Simulation summary

Within r²SCAN, nickel arsenic sulfide (NiAsS) (P21/c, no. 14) is found to have a plasma frequency of 2.31 eV, a Fermi-surface rms average of vF of 2.99 ×10⁵ m/s, a resistivity–mean free path product (ρλ) of 29.8 ×10⁻¹⁶ Ω m², an ωp,min of 1.77 eV, a maximum plasma energy ħω_p of 2.70 eV and a ρλ product along the best axis of 22.6 ×10⁻¹⁶ Ω m².

Within r²SCAN, Fe3 Zr5 (P4/mmm, no. 123) is found to have a plasma frequency of 3.55 eV, a Fermi-surface rms average of vF of 2.97 ×10⁵ m/s, a resistivity–mean free path product (ρλ) of 13.8 ×10⁻¹⁶ Ω m², an ωp,min of 2.97 eV, a maximum plasma energy ħω_p of 3.81 eV and a ρλ product along the best axis of 11.9 ×10⁻¹⁶ Ω m².

Al2 Ga2 Mg3 (Immm, no. 71) was studied in r²SCAN, where its plasma frequency equals 7.87 eV, its Fermi-surface rms average of vF equals 11.9 ×10⁵ m/s, its resistivity–mean free path product (ρλ) equals 10.0 ×10⁻¹⁶ Ω m², its ωp,min equals 7.75 eV, its maximum plasma energy ħω_p equals 8.02 eV and its ρλ product along the best axis equals 9.73 ×10⁻¹⁶ Ω m².

Within r²SCAN, Ag2 Au1 Y2 (I4/mmm, no. 139) is found to have a plasma frequency of 4.54 eV, a Fermi-surface rms average of vF of 5.65 ×10⁵ m/s, a resistivity–mean free path product (ρλ) of 14.3 ×10⁻¹⁶ Ω m², an ωp,min of 4.20 eV, a maximum plasma energy ħω_p of 4.71 eV and a ρλ product along the best axis of 13.2 ×10⁻¹⁶ Ω m².